Calculated properties

Formula & Case & Method & Remark & Result \\
\hline
bulk tetragonal (P42/nmc) Hf0.5Zr0.5O2 & - & r2SCAN on r2SCAN+rVV10 geometries & not checked against measurements & energy relative to the bulk monoclinic (P21/c) phase 114.1 meV per cation \\
surface reaction C5H5* + O* → cyclo[CCHCHCHCH]* + OH* over Mo(110) & - & harmonic transition-state theory on r2SCAN+rVV10//rev-vdW-DF2 & the same calculation in rev-vdW-DF2 missed its lab check on barriers & log10 of the forward rate constant in s⁻¹ (200 °C, per site at unit coverages) -2.2; log10 of the forward rate constant in s⁻¹ (300 °C, per site at unit coverages) 0.4; log10 of the forward rate constant in s⁻¹ (400 °C, per site at unit coverages) 2.3; log10 of the backward rate constant in s⁻¹ (300 °C, per site at unit coverages) 7.0 \\
an isolated pair of neutral Na and P atoms & lowest electronic state found, relative to the separate atoms & scalar-relativistic LDA & not checked against measurements & interaction energy (0.8 Å apart) 94.91 eV; interaction energy (0.9 Å apart) 59.31 eV; interaction energy (1 Å apart) 38.59 eV; interaction energy (1.1 Å apart) 26.02 eV; interaction energy (1.2 Å apart) 18.05 eV; interaction energy (1.3 Å apart) 12.79 eV \\
vacuum-separated ZrO$_2$ (111) slab containing 2 cation planes and constructed from the non-centrosymmetric orthorhombic structure (space group Pca2_1) & P ∥ c, 4 H$_2$O(ads) per face and 1 H⁺ transferred (+ face → − face) per 46 Å² cell & HSE06 on r2SCAN+rVV10 geometries & this method missed its lab check; some molecules are loosely bound and turn easily; sensitive to the arrangement of H; the k-mesh can miss a band edge & ionisation energy (from the bulk band edge, polarization's positive face) 6.94 eV; ionisation energy (from the bulk band edge, polarization's negative face) 6.26 eV \\